## AgBr$_4$CoCu (I-4), [110] axis strained by +3%, remaining dimensions unchanged
r2SCAN+rVV10 results
net magnetization: 0.43 μB per atom

## Cu$_3$V (Pm-3m)
r2SCAN+SOC results
net magnetization: 0.83 μB per atom

## Er2Ni2Sn (Immm), on the lattice of Y2Ni2Sn
DFT-PBEsol results
net magnetization: 1.04 μB per atom

## H$_6$MnNa$_3$ (R-3), -3.6% (11-20) biaxial strain, out-of-plane dimension fixed
TASK results
net magnetization: 0.39 μB per atom

## RuTiAl (I4mm), +2.25% shear strain between [110] and [001]
PBEsol+SOC results
net magnetization: 0.24 μB per atom

## GaInMn$_2$ (P4/mmm), at the lattice parameters of Ti$_2$InGa
DFT-PBEsol results
net magnetization: 1.46 μB per atom

## BrCeO (P4/nmm)
PBEsol+SOC results
net magnetization: 0.31 μB per atom

## Ag$_2$AuMnS$_4$ (I-42m)
DFT (LDA) results
net magnetization: 0.25 μB per atom

## NiO$_8$Re$_2$ (P-3m1), under biaxial strain of +2% in the (0001) plane
hybrid DFT (HSE06) results
net magnetization: 0.18 μB per atom

## MnPt$_5$ (Cmmm)
r2SCAN+rVV10 results
net magnetization: 0.86 μB per atom

## CrCdAlF6 (P312), on the lattice of CrCdInF6
DD-RSH-CAM results
net magnetization: 0.33 μB per atom

## Co2Si (Fm-3m), on the lattice of Ir2Si
DFT (LDA) results
net magnetization: 0.35 μB per atom